TiAlN2 (space group No. 141), migration of the hydrogen interstitial, tunnelling ignored, direction of most rapid transport, along the (001) planes, exposed to 1 bar of H2 gas, dilute limit assumed, formation of compounds disregarded by PBEsol + harmonic transition-state theory on rescaled r2SCAN geometries and vibrations (remark: not checked against measurements) → log10 permeability in atoms/(m·s) at 100 °C -16.1, log10 permeability in atoms/(m·s) at 400 °C -0.5, log10 permeability in atoms/(m·s) at 800 °C 6.8